First-principles data

Q: What does r²SCAN give for hcp Ru (10-11)[1-210] symmetric tilt grain boundary containing Ar (most stable site, solute coverage of 1 atom per 0.66 nm²)?
A: The minimum Ar-Ru distance from the solute is 2.39 Å, the Bader charge on the Ar solute atom is -0.14 e and the Voronoi volume of the Ar solute is 15.3 Å3.